Calculated properties

Task: estimate the DFT-PBEsol result for NaAgYInI$_6$ (space group #146) (+1% (0001) biaxial strain).
Answer: computed band gap 2.12 eV

Task: estimate the DFT-HSE06 result for MgLaAg$_2$Zn$_2$ (space group #164).
Answer: computed band gap 0.00 eV

Q: What does DFT-r2SCAN give for HfMoGe (space group #62)?
A: The computed band gap is 0.00 eV.

Q: What does DFT-HSE06 give for Al$_3$GaTiO$_8$ (space group #8)?
A: The computed band gap is 4.34 eV.

Task: estimate the HSEsol result for LaCu2Sn3 (space group P6/mmm) (on the lattice of LaCu2Ga3).
Answer: computed band gap 0.00 eV

Q: What does HSE06+D3(BJ) give for Se$_4$I$_4$Br$_3$Cl (space group #1)?
A: The computed band gap is 1.65 eV.

Q: What does DFT-HSE06 give for NbZrCu$_2$ (space group #99)?
A: The computed band gap is 0.00 eV.

Q: What does SCAN give for LiGaSi$_2$O$_6$ (space group #21)?
A: The computed band gap is 5.02 eV.